Tetrakis(dimethylamido)hafnium adsorbed on a full inhibitor layer of butyl(dimethylamino)dimethylsilane (bound by SiMe2(nBu)(NMe2) + H* → SiC6H15* + C2H7N; 2.5 per nm²) on amorphous HfO2 with 6.7 OH per nm² (1.19 nm² cell, gas at 10 Pa) was studied in transition-state theory on optB88-vdW//r2SCAN+rVV10 (remark: not checked against measurements; one patch of a glass that a learned potential made; with estimated vibrations), where its log10 of the fractional coverage of physisorbed or chemisorbed intact molecules in equilibrium with the gas at 250 °C, not counting reactions equals -5.7.